PBEsol on r2SCAN+rVV10 geometries predicts that perovskite-structured SrTiO3 ((001) film at +1% biaxial strain, space group Ima2, pseudocubic axes a ≤ b) (remark: not checked against measurements) has an avg. O Born effective charge (BEC, aa component) of -3.07 e, a mean O BEC along b of -3.07 e and a mean oxygen Born dynamical charge along c of -3.24 e.